According to transition-state theory on r2SCAN+rVV10, TiBr4 adsorbed on pristine TiN(100) (slab cell with a surface area of 1.16 nm²) (remark: not checked against measurements) has an Arrhenius activation energy of molecular desorption at 250 °C of 4.23 eV, a log10(ν<sub>des</sub> / s⁻¹) for desorption of the intact molecule at 250 °C of 18.3, a 150 °C rate constant for desorption as the intact molecule, as log10(k/s⁻¹) of -32.2, a 250 °C rate constant for desorption as the intact molecule, as log10(k/s⁻¹) of -22.5, a 350 °C rate constant for desorption as the intact molecule, as log10(k/s⁻¹) of -16.0 and a 450 °C rate constant for desorption as the intact molecule, as log10(k/s⁻¹) of -11.3.

At the transition-state theory on r2SCAN+rVV10 level, dicarbonyl(cyclopentadienyl)cobalt adsorbed on a full inhibitor layer of acetic acid (bound by AcOH + OH* → C2H3O2* + H2O; 0.7 per nm²) on SiOCH, modeled as methylated amorphous SiO<sub>2</sub> with 2.8 Si-CH<sub>3</sub> and 1.4 OH per nm² (slab cell with a surface area of 1.45 nm²) (remark: not checked against measurements; one patch of a glass that a learned potential made; the slab may have a lower form; with estimated vibrations) shows an Arrhenius activation energy of molecular desorption at 250 °C of 0.61 eV, a log10(ν<sub>des</sub> / s⁻¹) for desorption of the intact molecule at 250 °C of 17.2, a 150 °C rate constant for desorption as the intact molecule, as log10(k/s⁻¹) of 9.8, a 250 °C rate constant for desorption as the intact molecule, as log10(k/s⁻¹) of 11.3 and a 350 °C rate constant for desorption as the intact molecule, as log10(k/s⁻¹) of 12.2.

According to transition-state theory on r2SCAN+rVV10, HfI4 adsorbed on a full inhibitor layer of bis(dimethylamino)dimethylsilane (bound by SiMe2(NMe2)2 → SiC6H17N2* + ½ H2; 1.9 per nm²), less one molecule per cell, on clean ruthenium (0001) surface (slab cell with a surface area of 1.57 nm²) (remark: not checked against measurements; with estimated vibrations) has an Arrhenius activation energy of molecular desorption at 250 °C of 4.36 eV, a log10(ν<sub>des</sub> / s⁻¹) for desorption of the intact molecule at 250 °C of 18.5, a 150 °C rate constant for desorption as the intact molecule, as log10(k/s⁻¹) of -33.5, a 250 °C rate constant for desorption as the intact molecule, as log10(k/s⁻¹) of -23.5 and a 350 °C rate constant for desorption as the intact molecule, as log10(k/s⁻¹) of -16.8.

According to transition-state theory on r2SCAN+rVV10, (tert-butylimido)tris(dimethylamido)tantalum adsorbed on a full inhibitor layer of aniline (bound by aniline → C6H6N* + ½ H2; 2.7 per nm²) on bare W(110) (1.48 nm² cell) (remark: not checked against measurements; with estimated vibrations) has an Arrhenius activation energy of molecular desorption at 250 °C of 0.91 eV, a log10(ν<sub>des</sub> / s⁻¹) for desorption of the intact molecule at 250 °C of 19.8, a 150 °C rate constant for desorption as the intact molecule, as log10(k/s⁻¹) of 8.9, a 250 °C rate constant for desorption as the intact molecule, as log10(k/s⁻¹) of 11.0 and a 350 °C rate constant for desorption as the intact molecule, as log10(k/s⁻¹) of 12.4.

According to transition-state theory on optB88-vdW//r2SCAN+rVV10, bis(cyclopentadienyl)dimethylhafnium adsorbed on a full inhibitor layer of acetylacetone (enol) (bound by Hacac → C5H7O2* + ½ H2; 2.7 per nm²), less one molecule per cell, on clean copper (111) surface (slab cell with a surface area of 1.48 nm²) (remark: not checked against measurements; with estimated vibrations) has an Arrhenius activation energy of molecular desorption at 250 °C of 1.03 eV, a 150 °C rate constant for desorption as the intact molecule, as log10(k/s⁻¹) of 5.5, a 250 °C rate constant for desorption as the intact molecule, as log10(k/s⁻¹) of 7.9 and a 350 °C rate constant for desorption as the intact molecule, as log10(k/s⁻¹) of 9.5.

At the transition-state theory on rev-vdW-DF2//r2SCAN+rVV10 level, bis(ethylbenzene)molybdenum adsorbed on bare noncrystalline HfO<sub>2</sub> (slab cell with a surface area of 1.19 nm²) (remark: this method missed its lab check on desorption; crowded by its periodic images; one patch of a glass that a learned potential made) shows an Arrhenius activation energy of molecular desorption at 250 °C of 1.18 eV, a 150 °C rate constant for desorption as the intact molecule, as log10(k/s⁻¹) of 4.7, a 250 °C rate constant for desorption as the intact molecule, as log10(k/s⁻¹) of 7.4, a 350 °C rate constant for desorption as the intact molecule, as log10(k/s⁻¹) of 9.3 and a 450 °C rate constant for desorption as the intact molecule, as log10(k/s⁻¹) of 10.5.

At the transition-state theory on r2SCAN+rVV10 level, MoCl5 adsorbed on a full inhibitor layer of aniline (bound by aniline → C6H6N* + ½ H2; 3.9 per nm²), less one molecule per cell, on Mo(110), with half a layer of O in threefold hollows (2×1) (1.82 nm² cell) (remark: not checked against measurements; the adsorbed precursor is ionized, so this holds only at about one per cell; with estimated vibrations) shows an Arrhenius activation energy of molecular desorption at 400 °C of 1.22 eV, a log10(ν<sub>des</sub> / s⁻¹) for desorption of the intact molecule at 400 °C of 16.8, a 250 °C rate constant for desorption as the intact molecule, as log10(k/s⁻¹) of 5.1, a 400 °C rate constant for desorption as the intact molecule, as log10(k/s⁻¹) of 7.7 and a 550 °C rate constant for desorption as the intact molecule, as log10(k/s⁻¹) of 9.4.

At the transition-state theory on r2SCAN+rVV10 level, MoCl5 adsorbed on a full inhibitor layer of (dimethylamino)trimethylsilane (bound by SiMe3(NMe2) → SiC5H14N* + ½ H2; 0.9 per nm²) on bare NiSi(010) surface, indexed in Pnma with b as the shortest axis (slab cell with a surface area of 1.13 nm²) (remark: not checked against measurements; the slab has a lower form; with estimated vibrations) shows an Arrhenius activation energy of molecular desorption at 400 °C of 3.92 eV, a log10(ν<sub>des</sub> / s⁻¹) for desorption of the intact molecule at 400 °C of 17.5, a 250 °C rate constant for desorption as the intact molecule, as log10(k/s⁻¹) of -20.3, a 400 °C rate constant for desorption as the intact molecule, as log10(k/s⁻¹) of -11.8 and a 550 °C rate constant for desorption as the intact molecule, as log10(k/s⁻¹) of -6.5.

According to transition-state theory on rev-vdW-DF2//r2SCAN+rVV10, tris(methylcyclopentadienyl)yttrium adsorbed on non-crystalline Si<sub>3</sub>N<sub>4</sub> with 4.3 surface NH<sub>2</sub> and 4.3 surface NH per square nanometer (slab cell with a surface area of 1.16 nm²) (remark: not checked against measurements; one patch of a glass that a learned potential made; the reference surface relaxed to a lower form; the slab has a lower form) has an Arrhenius activation energy of molecular desorption at 250 °C of 1.21 eV, a 150 °C rate constant for desorption as the intact molecule, as log10(k/s⁻¹) of 5.0, a 250 °C rate constant for desorption as the intact molecule, as log10(k/s⁻¹) of 7.7, a 350 °C rate constant for desorption as the intact molecule, as log10(k/s⁻¹) of 9.6 and a 450 °C rate constant for desorption as the intact molecule, as log10(k/s⁻¹) of 10.9.

According to transition-state theory on r2SCAN+rVV10, MoO2Cl2 adsorbed on a full inhibitor layer of 3-hexyne (bound by hexyne + H* → C6H11*; 2.7 per nm²), less one molecule per cell, on amorphous WO<sub>3</sub> surface bearing 4.1 OH groups per square nanometer, a model of the native oxide on W metal (slab cell with a surface area of 1.46 nm²) (remark: not checked against measurements; one patch of a glass that a learned potential made; with estimated vibrations) has an Arrhenius activation energy of molecular desorption at 400 °C of 0.50 eV, a log10(ν<sub>des</sub> / s⁻¹) for desorption of the intact molecule at 400 °C of 16.4, a 250 °C rate constant for desorption as the intact molecule, as log10(k/s⁻¹) of 11.6 and a 400 °C rate constant for desorption as the intact molecule, as log10(k/s⁻¹) of 12.7.

According to transition-state theory on rev-vdW-DF2//r2SCAN+rVV10, MoCl5 adsorbed on a full inhibitor layer of (dimethylamino)trimethylsilane (bound by SiMe3(NMe2) + H* → SiC3H9* + C2H7N; 2.7 per nm²), less one molecule per cell, on amorphous MoO3 with 4.1 OH per nm² (a model of molybdenum's native oxide) (1.46 nm² cell) (remark: not checked against measurements; one patch of a glass that a learned potential made; with estimated vibrations) has an Arrhenius activation energy of molecular desorption at 400 °C of 0.88 eV, a 250 °C rate constant for desorption as the intact molecule, as log10(k/s⁻¹) of 8.8, a 400 °C rate constant for desorption as the intact molecule, as log10(k/s⁻¹) of 10.8 and a 550 °C rate constant for desorption as the intact molecule, as log10(k/s⁻¹) of 12.0.

At the transition-state theory on HSE06-D3(BJ)//r2SCAN+rVV10 level, MoO2Cl2 adsorbed on NH<sub>2</sub>/H-terminated Si(100)-(2×1) (one of each per dimer, all NH<sub>2</sub> on the same side of the dimer row) (slab cell with a surface area of 1.18 nm²) (remark: not checked against measurements) shows an Arrhenius activation energy of molecular desorption at 250 °C of 1.21 eV, a 150 °C rate constant for desorption as the intact molecule, as log10(k/s⁻¹) of 4.4, a 250 °C rate constant for desorption as the intact molecule, as log10(k/s⁻¹) of 7.2, a 350 °C rate constant for desorption as the intact molecule, as log10(k/s⁻¹) of 9.0 and a 450 °C rate constant for desorption as the intact molecule, as log10(k/s⁻¹) of 10.4.

At the transition-state theory on r2SCAN+rVV10 level, RuO4 adsorbed on clean rhodium (111) surface (slab cell with a surface area of 0.99 nm²) (remark: a bond of the adsorbed molecule is much longer than in the gas; r2SCAN+rVV10's magnetism here may be an artefact) shows an Arrhenius activation energy of molecular desorption at 250 °C of 3.45 eV, a log10(ν<sub>des</sub> / s⁻¹) for desorption of the intact molecule at 250 °C of 17.1, a 150 °C rate constant for desorption as the intact molecule, as log10(k/s⁻¹) of -24.1, a 250 °C rate constant for desorption as the intact molecule, as log10(k/s⁻¹) of -16.2, a 350 °C rate constant for desorption as the intact molecule, as log10(k/s⁻¹) of -10.9 and a 450 °C rate constant for desorption as the intact molecule, as log10(k/s⁻¹) of -7.0.

At the transition-state theory on rev-vdW-DF2//r2SCAN+rVV10 level, MoO2Cl2 adsorbed on a full inhibitor layer of pyridine (bound by pyridine → C5H4N* + ½ H2; 5.2 per nm²), less one molecule per cell, on pristine cubic TaN(100), distorted (slab cell with a surface area of 1.54 nm²) (remark: not checked against measurements; its electronic state is in doubt; the ideal slab's distortion is peculiar to this cell; with estimated vibrations) shows an Arrhenius activation energy of molecular desorption at 400 °C of 2.97 eV, a 250 °C rate constant for desorption as the intact molecule, as log10(k/s⁻¹) of -8.8, a 400 °C rate constant for desorption as the intact molecule, as log10(k/s⁻¹) of -2.4 and a 550 °C rate constant for desorption as the intact molecule, as log10(k/s⁻¹) of 1.6.

At the transition-state theory on optB88-vdW//r2SCAN+rVV10 level, HfCl4 adsorbed on a full inhibitor layer of (dimethylamino)trimethylsilane (bound by SiMe3(NMe2) → SiC4H12N* + CH3*; 1.1 per nm²) on W-terminated WC(0001), bare (slab cell with a surface area of 0.88 nm²) (remark: not checked against measurements; with estimated vibrations) shows an Arrhenius activation energy of molecular desorption at 250 °C of 1.72 eV, a 150 °C rate constant for desorption as the intact molecule, as log10(k/s⁻¹) of -3.0, a 250 °C rate constant for desorption as the intact molecule, as log10(k/s⁻¹) of 1.0 and a 350 °C rate constant for desorption as the intact molecule, as log10(k/s⁻¹) of 3.6.

At the transition-state theory on ωB97M-V//r2SCAN+rVV10 level, bis(ethylcyclopentadienyl)ruthenium adsorbed on Ge(100)-(2×1):H with one H per dimer atom (slab cell with a surface area of 1.28 nm²) (remark: not checked against measurements) shows an Arrhenius activation energy of molecular desorption at 250 °C of 0.70 eV, a 150 °C rate constant for desorption as the intact molecule, as log10(k/s⁻¹) of 8.9, a 250 °C rate constant for desorption as the intact molecule, as log10(k/s⁻¹) of 10.5, a 350 °C rate constant for desorption as the intact molecule, as log10(k/s⁻¹) of 11.6 and a 450 °C rate constant for desorption as the intact molecule, as log10(k/s⁻¹) of 12.3.

At the transition-state theory on optB88-vdW//r2SCAN+rVV10 level, (cyclopentadienyl)trimethoxohafnium adsorbed on disordered RuO2 layer on Ru(0001), with 3.8 OH per nm² (a model of ruthenium's native oxide) (1.57 nm² cell) (remark: not checked against measurements; includes a change of the surface's moments; includes a rearrangement of the surface; its electronic state is in doubt; one patch of a glass that a learned potential made) shows an Arrhenius activation energy of molecular desorption at 250 °C of 2.22 eV, a 150 °C rate constant for desorption as the intact molecule, as log10(k/s⁻¹) of -3.4, a 250 °C rate constant for desorption as the intact molecule, as log10(k/s⁻¹) of 1.7, a 350 °C rate constant for desorption as the intact molecule, as log10(k/s⁻¹) of 5.1 and a 450 °C rate constant for desorption as the intact molecule, as log10(k/s⁻¹) of 7.6.

At the transition-state theory on HSE06-D3(BJ)//r2SCAN+rVV10 level, bis(acetylacetonato)dioxomolybdenum adsorbed on a full inhibitor layer of acetylacetone (enol) (bound by Hacac + OH* → C5H7O2* + H2O; 3.6 per nm²), less one molecule per cell, on amorphous Al2O3 with 7.2 OH per nm² (1.11 nm² cell) (remark: not checked against measurements; crowded by its periodic images; one patch of a glass that a learned potential made; the slab has a lower form; with estimated vibrations) shows an Arrhenius activation energy of molecular desorption at 250 °C of 1.00 eV, a 150 °C rate constant for desorption as the intact molecule, as log10(k/s⁻¹) of 6.6, a 250 °C rate constant for desorption as the intact molecule, as log10(k/s⁻¹) of 8.9 and a 350 °C rate constant for desorption as the intact molecule, as log10(k/s⁻¹) of 10.5.

At the transition-state theory on rev-vdW-DF2//r2SCAN+rVV10 level, HfCl4 adsorbed on a full inhibitor layer of (dimethylamino)trimethylsilane (bound by SiMe3(NMe2) → SiC5H14N* + ½ H2; 1.9 per nm²), less one molecule per cell, on clean iridium (111) surface (slab cell with a surface area of 1.59 nm²) (remark: not checked against measurements; with estimated vibrations) shows an Arrhenius activation energy of molecular desorption at 250 °C of 2.03 eV, a 150 °C rate constant for desorption as the intact molecule, as log10(k/s⁻¹) of -7.0, a 250 °C rate constant for desorption as the intact molecule, as log10(k/s⁻¹) of -2.3 and a 350 °C rate constant for desorption as the intact molecule, as log10(k/s⁻¹) of 0.8.

According to transition-state theory on rev-vdW-DF2//r2SCAN+rVV10, HfCl4 adsorbed on a full inhibitor layer of aniline (bound by aniline → C6H6N* + ½ H2; 2.4 per nm²), less one molecule per cell, on bare Ta(110) (1.23 nm² cell) (remark: not checked against measurements; with estimated vibrations) has an Arrhenius activation energy of molecular desorption at 250 °C of 2.88 eV, a 150 °C rate constant for desorption as the intact molecule, as log10(k/s⁻¹) of -16.3, a 250 °C rate constant for desorption as the intact molecule, as log10(k/s⁻¹) of -9.8 and a 350 °C rate constant for desorption as the intact molecule, as log10(k/s⁻¹) of -5.3.